Computed values

Task: estimate the DFT-HSE06 result for the (100) surface of La2Ru2Al in Immm (4.0 Å film).
Answer: density of electronic states g(E) within roughly 0.2 eV on either side of the Fermi level 0.589 states/eV per atom

Task: estimate the r2SCAN+rVV10 result for a Sb substitutional on Ti in 1T-titanium disulfide (1 out of 9).
Answer: unit cell dimension a 3.454 Å, lattice parameter c 5.762 Å, average distance from the dopant site to its 6 nearest neighbors 2.523 Å and relative change in volume per atom 2.954 %

Q: What does vdW-DF3-opt1 give for a Tl substitutional on Sn in rhombohedral SnGe₃Te₄ in R3m, No. 160 (1 out of 4)?
A: The calculated HOMO-LUMO gap is 0.000 eV.

Task: estimate the DFT-PBEsol result for Pb4Sn2Te5Se in C2/m.
Answer: calculated band gap 0.20 eV

Task: estimate the DFT-r2SCAN result for a neutral Ta vacancy in trigonal TaMoC₂ in P3̄m1, No. 164 (36 atoms per supercell).
Answer: density of electronic states g(E) within roughly 0.4 eV on either side of the Fermi level 0.493 states/eV per atom

Q: What does DFT-r2SCAN give for monoclinic Ba₆ZnIn₃Ge₄ in C2, No. 5?
A: The density of electronic states g(E) within roughly 0.4 eV on either side of the Fermi level is 0.451 states/eV per atom and the mixing energy relative to Ba₃Zn₂Ge₂ and Ba₃In₂Ge₂ in the Immm structure is -0.630 meV per atom.

Q: What does WC give for rhombohedral PtAuBi₂ in R3̄m, No. 166 (remark: doubtful: it includes the strain energy of another functional's geometry)?
A: The formation energy from the elements is -0.10 eV atom⁻¹.

Task: estimate the vdW-DF-cx result for a C substitutional on O in cubic NaPt₃O₄ in Pm3̄n, No. 223 (1 out of 16) (remark: doubtful: it includes the strain energy of another functional's geometry).
Answer: substitution energy E_sub 2.71 eV